Sr₂MnHfO₆ (No. 123) by r2SCAN+U shifted to the HSE06 gap => theoretical excess of the optical onset over the energy gap 0.22 eV, photon energy at which the direct absorption coefficient reaches 10 μm⁻¹ 2.24 eV, direct absorption coefficient at 589 nm 1.1 per μm, ideal solar cell efficiency for a 0.5 μm thick absorber with direct absorption only 20.8 %
CsRbCeBr₆ (No. 163) by r2SCAN+rVV10 shifted to the HSE06 gap => theoretical excess of the optical onset over the energy gap 0.19 eV, photon energy at which the direct absorption coefficient reaches 10 μm⁻¹ 2.86 eV, direct absorption coefficient at 589 nm 0.00 per μm, ideal solar cell efficiency for a 0.5 μm thick absorber with direct absorption only 6.6 %
Rb₂HgPdBr₆ (No. 139) by r2SCAN+rVV10 shifted to the HSE06 gap => theoretical excess of the optical onset over the energy gap 0.23 eV, photon energy at which the direct absorption coefficient reaches 10 μm⁻¹ 1.75 eV, direct absorption coefficient at 589 nm 29 per μm, ideal solar cell efficiency for a 0.5 μm thick absorber with direct absorption only 23.8 %
AgVTeO₆ (No. 163) by r2SCAN shifted to the HSE06 gap => theoretical excess of the optical onset over the energy gap 0.28 eV, photon energy at which the direct absorption coefficient reaches 10 μm⁻¹ 2.06 eV, direct absorption coefficient at 589 nm 14 per μm, ideal solar cell efficiency for a 0.5 μm thick absorber with direct absorption only 24.2 %
Fr₄HgP₂ (No. 166) by r2SCAN+rVV10 shifted to the HSE06 gap => theoretical excess of the optical onset over the energy gap 1.09 eV, photon energy at which the direct absorption coefficient reaches 10 μm⁻¹ 2.33 eV, direct absorption coefficient at 589 nm 3.2 per μm, ideal solar cell efficiency for a 0.5 μm thick absorber with direct absorption only 9.6 %
Cs₃KTc₂O₈ (No. 12) by r2SCAN shifted to the HSE06 gap => theoretical excess of the optical onset over the energy gap 0.09 eV, photon energy at which the direct absorption coefficient reaches 10 μm⁻¹ 1.91 eV, direct absorption coefficient at 589 nm 0.061 per μm, ideal solar cell efficiency for a 0.5 μm thick absorber with direct absorption only 13.9 %
Na₂CaZn₂Se₄ (No. 12) by r2SCAN+rVV10 shifted to the HSE06 gap => theoretical excess of the optical onset over the energy gap 0.22 eV, photon energy at which the direct absorption coefficient reaches 10 μm⁻¹ 4.02 eV, direct absorption coefficient at 589 nm 0.00 per μm, ideal solar cell efficiency for a 0.5 μm thick absorber with direct absorption only 7.1 %
Na₄Ni₅O₁₀ (No. 2) by r2SCAN+U shifted to the HSE06 gap => theoretical excess of the optical onset over the energy gap 0.05 eV, photon energy at which the direct absorption coefficient reaches 10 μm⁻¹ 2.53 eV, direct absorption coefficient at 589 nm 5.0 per μm, ideal solar cell efficiency for a 0.5 μm thick absorber with direct absorption only 21.0 %
Sr₂LaGaSe₅ (No. 36) by r2SCAN+rVV10 shifted to the HSE06 gap => theoretical excess of the optical onset over the energy gap 0.14 eV, photon energy at which the direct absorption coefficient reaches 10 μm⁻¹ 3.60 eV, direct absorption coefficient at 589 nm 1.2 per μm, ideal solar cell efficiency for a 0.5 μm thick absorber with direct absorption only 19.7 %
RaEu₂PdO₅ (No. 127) by r2SCAN shifted to the HSE06 gap => theoretical excess of the optical onset over the energy gap 0.04 eV, photon energy at which the direct absorption coefficient reaches 10 μm⁻¹ 2.34 eV, direct absorption coefficient at 589 nm 0.00 per μm, ideal solar cell efficiency for a 0.5 μm thick absorber with direct absorption only 15.7 %
Tl₃La₂NdSe₆ (No. 12) by r2SCAN+rVV10 shifted to the HSE06 gap (remark: 4f levels left out) => theoretical excess of the optical onset over the energy gap 0.98 eV, photon energy at which the direct absorption coefficient reaches 10 μm⁻¹ 3.61 eV, direct absorption coefficient at 589 nm 0.00 per μm, ideal solar cell efficiency for a 0.5 μm thick absorber with direct absorption only 3.6 %
CsRbInBr₃ (No. 65) by r2SCAN+rVV10 shifted to the HSE06 gap => theoretical excess of the optical onset over the energy gap 0.39 eV, photon energy at which the direct absorption coefficient reaches 10 μm⁻¹ 3.63 eV, direct absorption coefficient at 589 nm 5.6 per μm, ideal solar cell efficiency for a 0.5 μm thick absorber with direct absorption only 21.3 %
Tl₃Tm₂BiSe₆ (No. 12) by r2SCAN+rVV10 shifted to the HSE06 gap (remark: 4f levels left out) => theoretical excess of the optical onset over the energy gap 1.03 eV, photon energy at which the direct absorption coefficient reaches 10 μm⁻¹ 2.53 eV, direct absorption coefficient at 589 nm 0.95 per μm, ideal solar cell efficiency for a 0.5 μm thick absorber with direct absorption only 9.0 %
Ga₂ZrI₆ (No. 148) by r2SCAN+rVV10 shifted to the HSE06 gap => theoretical excess of the optical onset over the energy gap 0.05 eV, photon energy at which the direct absorption coefficient reaches 10 μm⁻¹ 1.84 eV, ideal solar cell efficiency for a 0.5 μm thick absorber with direct absorption only 27.5 %
RbK₃Ag₂Sb₂ (No. 6) by r2SCAN+rVV10 shifted to the HSE06 gap => theoretical excess of the optical onset over the energy gap 0.50 eV, photon energy at which the direct absorption coefficient reaches 10 μm⁻¹ 2.37 eV, direct absorption coefficient at 589 nm 0.56 per μm, ideal solar cell efficiency for a 0.5 μm thick absorber with direct absorption only 16.3 %
CaRhTeO₆ (No. 149) by r2SCAN shifted to the HSE06 gap => theoretical excess of the optical onset over the energy gap 0.09 eV, photon energy at which the direct absorption coefficient reaches 10 μm⁻¹ 1.86 eV, direct absorption coefficient at 589 nm 26 per μm, ideal solar cell efficiency for a 0.5 μm thick absorber with direct absorption only 21.2 %
CuAu-ordered CuAlSe2 (P-4m2) by r2SCAN+rVV10 shifted to the HSE06 gap => theoretical excess of the optical onset over the energy gap 0.14 eV, photon energy at which the direct absorption coefficient reaches 10 μm⁻¹ 3.77 eV, direct absorption coefficient at 589 nm 0.00 per μm, ideal solar cell efficiency for a 0.5 μm thick absorber with direct absorption only 14.6 %
KRhHF₆ (No. 1) by r2SCAN shifted to the HSE06 gap => theoretical excess of the optical onset over the energy gap 0.01 eV, photon energy at which the direct absorption coefficient reaches 10 μm⁻¹ 2.44 eV, direct absorption coefficient at 589 nm 0.00 per μm, ideal solar cell efficiency for a 0.5 μm thick absorber with direct absorption only 6.6 %
K₂PbCd₂Te₄ (No. 12) by r2SCAN shifted to the HSE06 gap + SOC => theoretical excess of the optical onset over the energy gap 0.26 eV, photon energy at which the direct absorption coefficient reaches 10 μm⁻¹ 2.33 eV, direct absorption coefficient at 589 nm 3.4 per μm, ideal solar cell efficiency for a 0.5 μm thick absorber with direct absorption only 21.6 %
K₂NpO₄(O₂) (No. 12) by r2SCAN shifted to the HSE06 gap => theoretical excess of the optical onset over the energy gap 0.32 eV, photon energy at which the direct absorption coefficient reaches 10 μm⁻¹ 4.45 eV, direct absorption coefficient at 589 nm 0.00 per μm, ideal solar cell efficiency for a 0.5 μm thick absorber with direct absorption only 5.4 %
Li₃Cr₂TiO₆ (No. 2) by r2SCAN+U shifted to the HSE06 gap => theoretical excess of the optical onset over the energy gap 0.23 eV, photon energy at which the direct absorption coefficient reaches 10 μm⁻¹ 3.20 eV, direct absorption coefficient at 589 nm 0.00 per μm, ideal solar cell efficiency for a 0.5 μm thick absorber with direct absorption only 12.0 %
La₂AgGaSe₅ (No. 36) by r2SCAN+rVV10 shifted to the HSE06 gap => theoretical excess of the optical onset over the energy gap 0.19 eV, photon energy at which the direct absorption coefficient reaches 10 μm⁻¹ 2.60 eV, direct absorption coefficient at 589 nm 3.9 per μm, ideal solar cell efficiency for a 0.5 μm thick absorber with direct absorption only 24.0 %
RbSnH (No. 11) by r2SCAN+rVV10 shifted to the HSE06 gap => theoretical excess of the optical onset over the energy gap 0.03 eV, photon energy at which the direct absorption coefficient reaches 10 μm⁻¹ 1.61 eV, ideal solar cell efficiency for a 0.5 μm thick absorber with direct absorption only 29.6 %
FePSe (P21/c) by r2SCAN shifted to the HSE06 gap => theoretical excess of the optical onset over the energy gap 0.08 eV, photon energy at which the direct absorption coefficient reaches 10 μm⁻¹ 2.23 eV, direct absorption coefficient at 589 nm 0.00 per μm, ideal solar cell efficiency for a 0.5 μm thick absorber with direct absorption only 18.6 %
KNaOsBr₆ (No. 163) by r2SCAN+rVV10 shifted to the HSE06 gap => theoretical excess of the optical onset over the energy gap 0.05 eV, photon energy at which the direct absorption coefficient reaches 10 μm⁻¹ 1.60 eV, direct absorption coefficient at 589 nm 6.2 per μm, ideal solar cell efficiency for a 0.5 μm thick absorber with direct absorption only 19.2 %
Bi₂OS₂ (No. 36) by r2SCAN shifted to the HSE06 gap => theoretical excess of the optical onset over the energy gap 0.32 eV, photon energy at which the direct absorption coefficient reaches 10 μm⁻¹ 2.77 eV, direct absorption coefficient at 589 nm 0.00 per μm, ideal solar cell efficiency for a 0.5 μm thick absorber with direct absorption only 12.7 %
KAu(N3)4 (C2/c) by r2SCAN shifted to the HSE06 gap => theoretical excess of the optical onset over the energy gap 0.07 eV, photon energy at which the direct absorption coefficient reaches 10 μm⁻¹ 3.16 eV, direct absorption coefficient at 589 nm 0.00 per μm, ideal solar cell efficiency for a 0.5 μm thick absorber with direct absorption only 8.3 %
Ca₇SnN₆ (No. 72) by r2SCAN shifted to the HSE06 gap => theoretical excess of the optical onset over the energy gap 0.28 eV, photon energy at which the direct absorption coefficient reaches 10 μm⁻¹ 3.29 eV, direct absorption coefficient at 589 nm 0.00 per μm, ideal solar cell efficiency for a 0.5 μm thick absorber with direct absorption only 14.3 %
UIBr₆ (No. 12) by r2SCAN+rVV10 shifted to the HSE06 gap => theoretical excess of the optical onset over the energy gap 0.27 eV, photon energy at which the direct absorption coefficient reaches 10 μm⁻¹ 3.09 eV, direct absorption coefficient at 589 nm 0.00 per μm, ideal solar cell efficiency for a 0.5 μm thick absorber with direct absorption only 12.0 %
AcCuIrO₅ (No. 2) by r2SCAN shifted to the HSE06 gap => theoretical excess of the optical onset over the energy gap 0.01 eV, photon energy at which the direct absorption coefficient reaches 10 μm⁻¹ 1.53 eV, direct absorption coefficient at 589 nm 21 per μm, ideal solar cell efficiency for a 0.5 μm thick absorber with direct absorption only 31.7 %
CsRbZn2Sb2 (P-3m1) by r2SCAN+rVV10 shifted to the HSE06 gap => theoretical excess of the optical onset over the energy gap 0.03 eV, photon energy at which the direct absorption coefficient reaches 10 μm⁻¹ 1.55 eV, ideal solar cell efficiency for a 0.5 μm thick absorber with direct absorption only 31.8 %
Ba₃Ti₄O₉ (No. 5) by r2SCAN+U shifted to the HSE06 gap => theoretical excess of the optical onset over the energy gap 0.04 eV, photon energy at which the direct absorption coefficient reaches 10 μm⁻¹ 2.04 eV, direct absorption coefficient at 589 nm 14 per μm, ideal solar cell efficiency for a 0.5 μm thick absorber with direct absorption only 26.7 %